Calculated properties

Within PET-MAD-S 1.6 (machine-learned potential), HfTiGe (P-62m, #189) is found to have a softest optical mode frequency at q = 0 (negative if unstable) of 93.81 cm-1. Within SCAN, In5AlP5As (P3m1, #156) is found to have a hole effective mass (harmonic mean over directions) of 0.209 mₑ. Within r2SCAN+D3(BJ), HfTiBr6 (P-31m) (+4.5% biaxial strain in the (11-20) plane) is found to have a direction-averaged in-plane stress σip (positive for tension) of 0.282 GPa. VTaCSe2 (P3m1, #156) was studied in LDA, where its calculated band-gap energy equals 0.00 eV. Ta2WS2Se4 (P3m1, #156) was studied in HSEsol, where its calculated band-gap energy equals 0.00 eV. Mn2Se3 (R-3) was studied in vdW-DF-C09, where its average DOS within approximately ±0.2 eV of the Fermi level equals 0.638 states/eV per atom and its largest single-site spin moment (m_max) equals 2.754 μB. Within LDA+SOC, MnFe2Si (Fm-3m) (-1.5% biaxial strain in the (001) plane) is found to have a net spin moment of 0.75 μ_B/atom. As measured, unstrained MnFe2Si (L2_1, Fm-3m) has a saturation moment per atom of 0.583 μB. Within SevenNet-l3i5 (machine-learned potential), BaIn4O7 (Pmmn, #59) is found to have a softest optical mode frequency at q = 0 (negative if unstable) of 36.99 cm-1. CsZn4Bi2As (P4/mmm, #123) was studied in PET-OMat-S (machine-learned potential), where its enthalpy of formation equals -0.13 eV/atom. Within MACE-MPA-0 (machine-learned potential), Cd5Cu (P4/mmm, #123) is found to have a softest optical mode frequency at q = 0 (negative if unstable) of 16.89 cm-1. Within PET-MAD-S 1.6 (machine-learned potential), CdZr2Mo (P4/mmm) is found to have an enthalpy of formation of -0.15 eV/atom. Within PBEsol, Rb2NaNF6 (Fm-3m, #225) (on the lattice of Cs2NaNF6) is found to have an electron effective mass m* of 1.50 mₑ.